Simulation summary

According to r2SCAN, an excess argon atom in a-Ta4N5 (in one cell, at the most stable site, with nearby atoms N 2.53, N 2.57, Ta 2.58, N 2.69, N 2.70, N 2.77, N 2.86, Ta 3.00, Ta 3.05, Ta 3.12 Å away) (remark: a learned potential made the glass) has a Bader effective charge of Ar of -0.09 e, an approximate partial atomic volume of argon of 14.2 Å3 and a maximum host-atom displacement (Ta atom) of 0.71 Å.
At the DD-PBE0 on HSE06 geometries level, Be on Si's site next to P on Si's site in 4H-SiC in P63mc (4H polytype, charge 0, spin 1/2, on the hexagonal site of Si and the quasi-cubic site of Si, about C1 symmetry, nucleus: C with 4 Si at 1.89 to 1.90 Å, 2.96 Å from the atom with the most spin) shows an isotropic ¹³C hyperfine coupling constant of 10.7 MHz, a dipolar part of the ¹³C hyperfine interaction, (A∥ − A_iso)/2 of 7.14 MHz and a spin density integrated over the atom's Voronoi cell of 0.063 electrons.
According to HSE06, Ca on Ga's site next to Mg on Ga's site in wurtzite GaN in P63mc (charge 0, spin 1, about C1 symmetry, nucleus: N with 2 Ga at 1.93 Å, 1 Mg at 2.09 Å and 1 Ca at 2.23 Å, with the most spin) has an integrated p spin density inside the atomic PAW sphere of 0.516 electrons.
According to HSE06 on r2SCAN geometries, the recoil ejection of OSiF2(OH) from the surface of reconstructed amorphous SiO2 surface with free OH, with 5.5 HF/nm² added (OSiF2(OH) recoiling as a unit along the outward normal, bound to the surface by 1 O–Si bond, its O initially 2.54 Å below the uppermost atom, 1.45 nm² supercell at 0 K) (remark: not checked against measurements; a learned potential made the glass) has an unrelaxed removal energy of neutral OSiF2(OH) (all atoms fixed) of 7.45 eV.